Computed values

gaseous TiCp⁺, triplet, cation of: (cyclopentadienyl)titanium
functional: ωB97X-D3(BJ)
Hirshfeld partial charge on titanium: 0.84 e
Hirshfeld partial charge on the cyclopentadienyl (Cp) ligand: 0.16 e
Hirshfeld spin density on Ti: 1.87
Hirshfeld spin population ρ_s(Cp): 0.12

gaseous Ti(NH2)(NMe2)⁻, doublet, anion of: amido(dimethylamido)titanium
functional: ωB97X-D3(BJ)
Hirshfeld partial charge on titanium: -0.25 e
q_Hirshfeld(NH2 ligand): -0.34 e
dimethylamido ligand charge (Hirshfeld): -0.41 e
Hirshfeld spin density on Ti: 1.06
amido ligand spin population (Hirshfeld): -0.02
NMe2 Hirshfeld spin population: -0.03

gaseous Ti(OtBu)2⁺, doublet, cation of: bis(tert-butoxo)titanium
functional: ωB97X-D3(BJ)
Hirshfeld partial charge on titanium: 0.97 e
Hirshfeld charge on each tert-butoxo ligand: 0.02 e
Hirshfeld spin density on Ti: 1.01
Hirshfeld spin population on each tert-butoxo ligand: 0.00

gaseous TiCpH⁻, quartet, anion of: (cyclopentadienyl)hydridotitanium
functional: ωB97X-D3(BJ)
remark: a ground state's spin is unsure; more diffuse functions might bind the anion more
Hirshfeld partial charge on titanium: -0.13 e
Hirshfeld partial charge on the cyclopentadienyl (Cp) ligand: -0.57 e
Hirshfeld charge on the terminal H atom bonded to the central Ti: -0.29 e
Hirshfeld spin density on Ti: 2.48
Hirshfeld spin population ρ_s(Cp): 0.51
Hirshfeld spin population of the monatomic H ligand on the central Ti: 0.01